O substituting for Cl (O_Cl) (site 1 of 2) in Bi2STeCl2 [P3m1, #156] (1 of 8 replaced) was studied in DFT-LDA (remark: doubtful: the moment doesn't fit the electron count, so bands are partly filled on this k-mesh), where its net μ_spin per cell equals 0.557 Bohr magnetons and its max. atomic spin moment ms equals 0.172 Bohr magnetons. A neutral Cd vacancy defect (Vac_Cd) in CdO [I4/m, #87] (cell size N_atoms = 24) was studied in DFT (PBEsol), where its net μ_spin per cell equals 2 Bohr magnetons and its max. atomic spin moment ms equals 0.456 Bohr magnetons. Within r2SCAN+rVV10, Bi substituting for C (Bi_C) in AgNCO [P2_1/m, #11] (1 of 8 replaced) is found to have a net μ_spin per cell of 1 Bohr magnetons and a max. atomic spin moment ms of 0.639 Bohr magnetons. A neutral Mg vacancy defect (Vac_Mg) (site 3 of 3) in Mg3GaAlN4 [Cc, #9] (cell size N_atoms = 36) was studied in r2SCAN meta-GGA (remark: doubtful: the moment doesn't fit the electron count, so bands are partly filled on this k-mesh), where its net μ_spin per cell equals 0.741 Bohr magnetons and its max. atomic spin moment ms equals 0.292 Bohr magnetons. A neutral P vacancy (site 3 of 7) in In7AlP7As [Pm] (32-atom cell) was studied in r2SCAN meta-GGA (remark: doubtful), where its net μ_spin per cell equals 0.444 Bohr magnetons and its max. atomic spin moment ms equals 0.049 Bohr magnetons. A neutral P interstitial in RbVP2S7 [C2] (33-atom cell) was studied in r2SCAN meta-GGA, where its net μ_spin per cell equals 5 Bohr magnetons and its max. atomic spin moment ms equals 1.791 Bohr magnetons. Within r2SCAN+D3(BJ), Au substituting for W (Au_W) in 2H-WS2 (1 of 8 replaced) (remark: doubtful) is found to have a net μ_spin per cell of 1.001 Bohr magnetons. Within N12, Te substituting for Se (Te_Se) in CuSeO4 [C2/c, #15] (1 of 6 replaced) is found to have a net μ_spin per cell of 6 Bohr magnetons and a max. atomic spin moment ms of 0.568 Bohr magnetons. Within AM05, N substituting for O (N_O) in CrGaB2O6 [R-3, #148] (1 of 24 replaced) is found to have a net μ_spin per cell of 11 Bohr magnetons and a max. atomic spin moment ms of 2.808 Bohr magnetons. Within DFT (PBEsol), a neutral Cu interstitial in Ba3WO5Cl2 [P21/m] (44-atom cell) (remark: doubtful: it relaxed to a cell whose proportions differ from the given one's by over 8%) is found to have a net μ_spin per cell of 1 Bohr magnetons and a max. atomic spin moment ms of 0.289 Bohr magnetons. Ag substituting for Mo (Ag_Mo) in wolframite-type MgMoO4 (1 of 4 replaced) was studied in r2SCAN+D3(BJ)-ATM, where its net μ_spin per cell equals 1 Bohr magnetons and its max. atomic spin moment ms equals 0.409 Bohr magnetons. Ta substituting for Re (Ta_Re) in double perovskite Ba2CoReO6 (1 of 4 replaced) was studied in BEEF-vdW (remark: not the ground state), where its net μ_spin per cell equals 9.999 Bohr magnetons and its max. atomic spin moment ms equals 2.514 Bohr magnetons. Ta substituting for Zr (Ta_Zr) in ZrF4 [I4_1/amd, #141] (1 of 8 replaced) was studied in AM05, where its net μ_spin per cell equals 1 Bohr magnetons and its max. atomic spin moment ms equals 0.738 Bohr magnetons. Mn substituting for Ge (Mn_Ge) (site 3 of 3) in CaGe2O5 [P-1, #2] (1 of 8 replaced) was studied in r2SCAN meta-GGA, where its net μ_spin per cell equals 3 Bohr magnetons and its max. atomic spin moment ms equals 2.423 Bohr magnetons. A neutral Ge vacancy in HfGeO4 [Cmmm] (24-atom cell) was studied in DFT (PBEsol), where its net μ_spin per cell equals 4 Bohr magnetons and its max. atomic spin moment ms equals 0.825 Bohr magnetons. Within TM, Na substituting for Mg in Mg6MnO8 [Fm-3m] (4.17% Na) is found to have a net μ_spin per cell of 11 Bohr magnetons and a max. atomic spin moment ms of 2.734 Bohr magnetons. Within HLE16, Cl substituting for S (Cl_S) (site 2 of 2) in Na3BS3 [C2/c, #15] (1 of 12 replaced) is found to have a net μ_spin per cell of 1.004 Bohr magnetons and a max. atomic spin moment ms of 0.443 Bohr magnetons. Re substituting for Ga in spinel ZnGa2O4 [Fd-3m] (25% Re) was studied in mBEEF, where its net μ_spin per cell equals 2.083 Bohr magnetons and its max. atomic spin moment ms equals 1.777 Bohr magnetons. Within r2SCAN meta-GGA, Sn substituting for C (Sn_C) in MnCO3 [P2/c, #13] (1 of 6 replaced) (remark: not the ground state) is found to have a net μ_spin per cell of 30 Bohr magnetons and a max. atomic spin moment ms of 4.362 Bohr magnetons. Within r2SCAN meta-GGA, a neutral O vacancy in Fr2MoOCl5 [I4mm] (36-atom cell) is found to have a net μ_spin per cell of 6 Bohr magnetons and a max. atomic spin moment ms of 2.138 Bohr magnetons. C substituting for N (5-fold site) in Li4Sr3Ge2N6 [C2/m] (1 in 18) was studied in PBEsol+D3(BJ), where its net μ_spin per cell equals 1 Bohr magnetons and its max. atomic spin moment ms equals 0.278 Bohr magnetons. N substituting for O (N_O) (site 3 of 3) in LaLuSc2O6 [Imm2, #44] (1 of 18 replaced) was studied in r2SCAN meta-GGA, where its net μ_spin per cell equals 1 Bohr magnetons and its max. atomic spin moment ms equals 0.716 Bohr magnetons. V substituting for Si (site 1 of 2) in two-layer pseudowollastonite (CaSiO3) [C2/c] (1 in 6) was studied in r2SCAN meta-GGA, where its net μ_spin per cell equals 1 Bohr magnetons and its max. atomic spin moment ms equals 0.772 Bohr magnetons. Within DFT (PBEsol), vanadium substituting for Ti (site 1 of 2) in La2Ti2SiO9 [C2/m, #12] (1 of 4 replaced) (remark: doubtful) is found to have a net μ_spin per cell of 0.999 Bohr magnetons.